Computed values

ZrIrRhIn [I-4m2], Cu substituting for Ir, 1 in 8 by PBEsol => energy of substitution 1.26 eV